Computed values

With r2SCAN+D3(BJ), we obtain for Ga6Se5S (space group P3m1, #156) (+2.4% [1-100] uniaxial strain) an energy relative to the unstrained cell of 4.059 meV/atom and a uniaxial stress, positive in tension of 2.246 GPa. Calculations on CsKCd2SPo2 (space group Cm, #8) (+2.4% isotropic strain within the (001) plane) with r2SCAN meta-GGA yield an energy relative to the unstrained cell of 4.036 meV/atom and a mean in-plane stress, positive in tension of 0.699 GPa. With DFT (PBEsol), we obtain for Cs2HgClBr3 (space group Immm, #71) (+1% isotropic strain within the (100) plane) an energy relative to the unstrained cell of 0.738 meV/atom and a mean in-plane stress, positive in tension of 0.308 GPa. With DFT-LDA, we obtain for ZnPbP2 (space group I-42d, #122) (biaxially strained by +3% in the (001) plane, cell otherwise fixed) an energy relative to the unstrained cell of 18.79 meV/atom and a mean in-plane stress, positive in tension of 4.143 GPa. Calculations on trigonal selenium (space group P3_121, #152) (+3% isotropic strain within the (0001) plane) with r2SCAN+D3(BJ) yield an energy relative to the unstrained cell of 2.380 meV/atom and a mean in-plane stress, positive in tension of 0.509 GPa. With PET-OMAD-S (machine-learned potential), we obtain for diyttrium carbide electride (space group R-3m, #166) (+0.8% isotropic strain within the (0001) plane) an energy relative to the unstrained cell of 1.384 meV/atom and a mean in-plane stress, positive in tension of 1.233 GPa. With MACE-MPA-0 (machine-learned potential), we obtain for CsC2O2 (space group C2/m, #12) (+2.4% uniaxial deformation along [010], cell otherwise fixed) (remark: doubtful: it relaxed to a cell whose proportions differ from the given one's by over 8%) an energy relative to the unstrained cell of 1.293 meV/atom and a uniaxial stress, positive in tension of 0.810 GPa. With EAM (force field), we obtain for gold (Au) (space group Fm-3m, #225) (+1.5% [111] uniaxial strain) an energy relative to the unstrained cell of 1.449 meV/atom and a uniaxial stress, positive in tension of 1.829 GPa. Calculations on InSiTe3 (space group P-31m, #162) (-1.6% [1-100] uniaxial strain) with rVV10 yield an energy relative to the unstrained cell of 1.564 meV/atom and a uniaxial stress, positive in tension of -0.992 GPa. With r2SCAN meta-GGA, we obtain for Ba4PI4Br (space group C2/m, #12) (+0.8% isotropic strain within the (100) plane) an energy relative to the unstrained cell of 0.707 meV/atom and a mean in-plane stress, positive in tension of 0.301 GPa. Calculations on montroydite (HgO) (space group Pnma) (+1.12% shear strain between [100] and [001]) with rVV10 yield an energy relative to the unstrained cell of 0.056 meV/atom and a shear stress of 0.093 GPa. With r2SCAN meta-GGA, we obtain for CdHgZn2S4 (space group R3m, #160) (-1.5% [11-20] uniaxial strain) an energy relative to the unstrained cell of 0.986 meV/atom and a uniaxial stress, positive in tension of -0.942 GPa. Calculations on RbNbSe3 (space group Cmc2_1, #36) (biaxially strained by +2% in the (001) plane, cell otherwise fixed) with DFT (PBEsol) yield an energy relative to the unstrained cell of 2.762 meV/atom and a mean in-plane stress, positive in tension of 0.743 GPa. With PET-MAD-S 1.6 (machine-learned potential), we obtain for Mg2ZnO3 (space group I4/mmm, #139) (+2.4% [110] uniaxial strain) an energy relative to the unstrained cell of 3.570 meV/atom and a uniaxial stress, positive in tension of 4.860 GPa. Calculations on SrCaZrPbO6 (space group R3) (+1.6% uniaxial strain along [1-100], other dimensions held) with MACE-MPA-0 (machine-learned potential) yield an energy relative to the unstrained cell of 2.530 meV/atom and a uniaxial stress, positive in tension of 3.428 GPa. Calculations on brownmillerite Sr2In2O5 (space group Ima2, #46) (-0.8% [100] uniaxial strain) with r2SCAN meta-GGA yield an energy relative to the unstrained cell of 0.321 meV/atom and a uniaxial stress, positive in tension of -0.831 GPa. Calculations on Al2TeSe4 (space group I4/m, #87) (-1% [110] uniaxial strain) with DFT-LDA yield an energy relative to the unstrained cell of 0.333 meV/atom and a uniaxial stress, positive in tension of -0.440 GPa. With DFT (PBEsol), we obtain for ScBiS2 (space group C2/c, #15) (-1.6% [010] uniaxial strain) (remark: doubtful) an energy relative to the unstrained cell of 1.256 meV/atom. Calculations on orthorhombic NiGe (space group Pnma) (-3% biaxial strain in the (001) plane) with WC (remark: doubtful) yield an energy relative to the unstrained cell of 17.76 meV/atom. Calculations on TiSi3C4 (space group Amm2, #38) (+2.25% [010] uniaxial strain) with GFN1-xTB (tight binding) yield an energy relative to the unstrained cell of 4.384 meV/atom and a uniaxial stress, positive in tension of 5.524 GPa. With EAM (force field), we obtain for TaMo5 (space group P2/m) (+2% uniaxial strain along [100]) an energy relative to the unstrained cell of 5.831 meV/atom and a uniaxial stress, positive in tension of 5.886 GPa. With PET-OMat-S (machine-learned potential), we obtain for Sr3PbO4 (space group Amm2, #38) (+4.5% isotropic strain within the (100) plane) an energy relative to the unstrained cell of 27.19 meV/atom and a mean in-plane stress, positive in tension of 4.581 GPa. Calculations on Si7C (space group Amm2, #38) (under +2.25% shear between [100] and [001]) with HSE06 hybrid DFT yield an energy relative to the unstrained cell of 2.434 meV/atom and a shear stress of 1.992 GPa. Calculations on Ba2MgInZn2Ga4 (space group C222, #21) (biaxially strained by -1.5% in the (001) plane, cell otherwise fixed) with r2SCAN+rVV10+SOC yield an energy relative to the unstrained cell of 4.286 meV/atom and a mean in-plane stress, positive in tension of -2.050 GPa.